When neutral Rh_Zn in Zn2RhLa6 (P-62m) (27-atom cell) is calculated with DFT (PBEsol), the DOS within ~0.4 eV of EF is 1.169 states/eV per atom.
We ran DFT (PBEsol) on neutral In_i in In2TiHf9 (P4/mmm) (24-atom cell) and found that its DOS within ~0.4 eV of EF is 0.887 states/eV per atom.
When Zn substituting for In in MgPt2In (P4/mmm) (1 in 8) is calculated with SG4, the DOS within ~0.4 eV of EF is 0.255 states/eV per atom.
When a neutral vanadium antisite on the zinc site in ZnCo2V2 (P4/mbm) (30-atom cell) is calculated with r2SCAN meta-GGA, the DOS within ~0.4 eV of EF is 0.741 states/eV per atom, the spin polarization near the Fermi level is 8.03 %, the total spin magnetic moment of the cell is 4.827 Bohr magnetons and the largest on-site spin moment is 2.048 Bohr magnetons.
When Al3Pd (Pnma) is calculated with r2SCAN+SOC, the DOS within ~0.4 eV of EF is 0.263 states/eV per atom.
When neutral Ti_Zn in ZnTi6As2 (P31m) (54-atom cell) is calculated with DFT (PBEsol), the DOS within ~0.4 eV of EF is 0.804 states/eV per atom.
We ran DFT-LDA on neutral Pt_Rh in PtRhSi (F-43m) (48-atom cell) and found that its DOS within ~0.4 eV of EF is 0.292 states/eV per atom.
When Cu substituting for Au in Ni2AuIn (P4/mmm) (1 in 8) is calculated with WC (remark: doubtful: the average over energy may be far from the value at the Fermi level itself, and can even change the other way), the DOS within ~0.4 eV of EF is 0.576 states/eV per atom.